r2SCAN run on CeN (space group Fm-3m), neutral Li interstitial, 32-atom cell finished: density of states within about 0.4 eV of the Fermi level = 1.202 states/eV per atom
HSE12s run on FePt2 (space group I4/mmm), (001) surface, 17.0 Å film (remark: doubtful) finished: work function = 5.2 eV